InAlSe<sub>3</sub> (110) (Cc) was studied in r2SCAN, where its γ<sub>surf</sub> equals 0.3 J/m^2.

Pr<sub>4</sub>Cu<sub>2</sub>Te<sub>3</sub> (112) (C2/m) was studied in r2SCAN (remark: perhaps lowered by a distortion), where its γ<sub>surf</sub> equals 0.6 J/m^2.

Within r2SCAN, the (10-17) facet of BiAl(BO₃)₂ (R-3, No. 148) is found to have a γ<sub>surf</sub> of 0.8 J/m^2.

Within r2SCAN, the (310) surface of cubic perovskite SrNbO3 (Pm-3m) is found to have a γ<sub>surf</sub> of 1.3 J/m^2.

The (001) surface of CsLaIr4Ge2Si2 (P4/mmm) (another cut) was studied in PBEsol, where its γ<sub>surf</sub> equals 0.5 J/m^2.

The (001) surface of Cs8PdI6 (I4/mmm) was studied in r2SCAN+rVV10, where its γ<sub>surf</sub> equals 0.2 J/m^2.

Within r2SCAN, the (111) surface of Fe4Pt3Au (P4/mmm) is found to have a γ<sub>surf</sub> of 2.0 J/m^2.

Within r2SCAN+rVV10, BiCuS<sub>2</sub> (102) (Pnma) is found to have a γ<sub>surf</sub> of 0.5 J/m^2.